First-principles data

Formula  Space group  Theory  Result
MgCuAuAl  F-43m, cubic  DFT-r2SCAN  bulk elastic modulus 113 GPa
La2MnCrO6  P21/c, monoclinic  DFT-HSE06  calculated energy band gap 2.05 eV